Computed values

With DFT (r2SCAN), we obtain for KSbS in P21/m an average nearest-neighbor distance at the 4-coordinate K site of 3.152 Å.